Calculations on a nanosheet of WSeTe [P-3m1] (2-layer slab) with DFT-PBE yield an ionization energy of 5.11 eV.
Calculations on the (11-20) surface plane of wurtzite gallium phosphide (t_film = 7.8 Å) with WC yield an ionization energy of 5.54 eV. In experiments on GaP (F-43m), the ionisation energy is 6.01 eV.
With rev-vdW-DF2, we obtain for a (001) film of Ba2SnO4 (about 13 Å thick, with Pb for the outermost Ba) an ionization energy of 5.28 eV.
Calculations on a nanosheet of Sb2SSeTe [R3m] (1 monolayer) with LAK (remark: doubtful) yield an ionization energy of 5.56 eV.
Calculations on a sheet of MoTeSe [C2/m] (1 layer) with rev-vdW-DF2 yield an ionization energy of 5.22 eV.
With DFT-PBEsol, we obtain for the (010) surface plane of M'-lutetium tantalate (t_film = 10.8 Å) an ionization energy of 7.71 eV.
With DFT-HSE06, we obtain for the (110) surface of LuNiP [F-43m] (8.2 Å film) (remark: doubtful: the step to a band edge, which was taken from another method's bands, may not hold here) an ionization energy of 3.09 eV.
Calculations on a nanosheet of copper iodide (CuI) [P3m1] (1 monolayer) with PBE+D3 yield an ionization energy of 4.76 eV. In the lab, CuI (F-43m) shows an ionisation energy of 6 eV (photoemission threshold).